Simulation summary

Co(PF3)4 adsorbed on Si-terminated CoSi2(111) precovered with 6.1 Si per nm², 1.49 nm² cell by rev-vdW-DF2 (remark: the surface itself rearranges) -> d_min(Co–Si), adsorbate Co to surface Si 2.42 Å, maximum Co–P bond distance in the adsorbate 2.09 Å, maximum F–P bond distance in the adsorbate 1.59 Å
adsorbed Co(CH2CHCH2)(CO)3 on CoSi(100) (mixed Co/Si termination, H precoverage 15.4 nm⁻²), 1.56 nm² surface supercell by rev-vdW-DF2 (remark: an adsorbed state may be short-lived) -> d_min(Co–Si), adsorbate Co to surface Si 2.36 Å, d_min(Co_ads-Co_surf) 2.61 Å, d_min(C–Co), adsorbate C to surface Co 1.87 Å, maximum Co–C bond distance in the adsorbate 2.22 Å, r_max(C–C), adsorbate-internal bonds 1.51 Å, maximum C–O bond distance in the adsorbate 1.18 Å